Simulation summary

crystal & space group & functional & bulk modulus [GPa] \\
\hline
Ca2Pd4In3 & Cmce & r2SCAN & 89 \\
antiperovskite Sc₃PbB & - & r2SCAN & 84 \\
LiNpRh₂ & Fm-3m & r2SCAN & 125 \\
CaCo₂Si₂ & I4/mmm & r2SCAN & 120 \\